## amorphous SiO2 with 4.1 OH per nm², reaction O-[C3H9Si]* + WCl5 → O-WCl4* + [C3H9Si]Cl at a full inhibitor layer of (dimethylamino)trimethylsilane (bound by SiMe3(NMe2) + H* → SiC3H9* + C2H7N; 2.8 per nm²), 1.45 nm² cell, gas at 10 Pa
transition-state theory on r2SCAN+rVV10 results
remark: not checked against measurements; one patch of a glass that a learned potential made; the slab has a lower form; with estimated vibrations
Arrhenius activation energy for reaction from the adsorbed state (400 °C): 1.91 eV
log₁₀ of the Arrhenius prefactor for the surface reaction starting from the adsorbed state, in s⁻¹, at 400 °C: 12.6
common logarithm of the forward reaction rate coefficient (per second, from the adsorbed state) at 400 °C: -1.7
log10 of the backward rate constant (s⁻¹) at 400 °C: 6.3
base-10 logarithm of the reactive sticking coefficient, 400 °C: -15.2